Calculated properties

Q: What does r2SCAN give for the Hg_Ti (q = 0) defect in Br4HgTi2 [C2/m, monoclinic] (supercell of 28 atoms) (remark: doubtful: a missing or small moment may come from starting with too little spin, or none)?
A: The net spin magnetic moment per cell is 0.041 Bohr magnetons and the largest local spin magnetic moment μ_spin is 0.024 Bohr magnetons.

Task: estimate the MS1 result for the H_O defect in cubic perovskite O3SiSr (1 in every 24 substituted).
Answer: net spin magnetic moment per cell 1 Bohr magnetons and largest local spin magnetic moment μ_spin 0.256 Bohr magnetons

Q: What does rev-vdW-DF2 give for Se substituting for Br in BeBr2 [Ibam] (25% Se)?
A: The net spin magnetic moment per cell is 1 Bohr magnetons and the largest local spin magnetic moment μ_spin is 0.453 Bohr magnetons.

Q: What does mTASK give for the V_H (q = 0) defect (site 1 of 3) in BBe2H3O5 [P1, triclinic] (supercell of 33 atoms)?
A: The net spin magnetic moment per cell is 0.998 Bohr magnetons and the largest local spin magnetic moment μ_spin is 0.578 Bohr magnetons.